Computed values

- tetragonal Ba2PdIn7 (P-4m2): MS0 (remark: doubtful) N(E) within ~0.2 eV of EF 0.374 states/eV per atom